Simulation summary

DFT-r2SCAN predicts that Rh<sub>5</sub>La<sub>2</sub>B<sub>4</sub> (space group Fmmm, no. 69) has a calculated bandgap energy of 0.0 eV.
optB88-vdW predicts that V<sub>Y</sub><sup>0</sup> in AlCuPdY<sub>3</sub>Mg<sub>3</sub> (space group P3, no. 143) (27-atom cell, from the pure elements) (remark: doubtful: it includes the strain energy of another functional's geometry) has a formation enthalpy of 2.5 eV.
DFT-r2SCAN gives Pd<sub>6</sub>Pt<sub>3</sub>AlLi<sub>2</sub> (space group C2/m, no. 12) an enthalpy of formation of -0.4 eV atom⁻¹.
DFT-PBEsol predicts that Cd<sub>Al</sub> in Al<sub>2</sub>Bi<sub>2</sub>BaO<sub>7</sub> (space group R32, no. 155) (25% Cd) has a net spin magnetization integrated over the cell of 1 μB and a maximum site-projected spin moment of 0.316 μB.
r2SCAN+SOC gives La<sub>i</sub><sup>0</sup> in InAg<sub>2</sub>La<sub>5</sub> (space group I4/mcm, no. 140) (32-atom cell) a density of states within about 0.4 eV of the Fermi energy of 1.119 states/eV per atom.
DD-RSH-CAM predicts that BeZn3Se4 (space group P-43m) has a calculated bandgap energy of 3.5 eV.
r2SCAN+rVV10 predicts that V<sub>Ti</sub><sup>0</sup> in CuRh<sub>9</sub>Ti<sub>2</sub> (space group P4/mmm, no. 123) (48-atom cell, from the pure elements) (remark: doubtful: it includes the strain energy of another functional's geometry) has a formation enthalpy of 5.0 eV.
DFT-r2SCAN predicts that a vanadium-for-Ag substitution in tetragonal InAgS<sub>2</sub> (10% V) (remark: doubtful: the moment doesn't fit the electron count, so bands are partly filled on this k-mesh) has a net spin magnetization integrated over the cell of 3.729 μB and a maximum site-projected spin moment of 2.635 μB.
mBEEF predicts that Pt<sub>3</sub>Fe<sub>2</sub> (100) (space group Fdd2, no. 43) (9.2 Å film) (remark: doubtful: it includes the strain energy of another functional's geometry) has a surface energy γ of 1.4 J/m2.
DFT-HSE06 predicts that N<sub>C</sub> in TaTiC<sub>2</sub> (space group I4<sub>1</sub>/amd, no. 141) (1 in 16) (remark: doubtful: it includes the strain energy of another functional's geometry) has a substitution energy of -1.2 eV.
DFT-r2SCAN predicts that ZnCoY<sub>2</sub> (110) (space group P4/mmm, no. 123) (9.6 Å film) (remark: doubtful) has a workfunction of 3.4 eV.
DFT (LDA) predicts that a (001)-cut slab of Al<sub>4</sub>MoTi (about 12 Å thick ({001} on the underlying tetragonal axes)) has a calculated bandgap energy of 0.0 eV.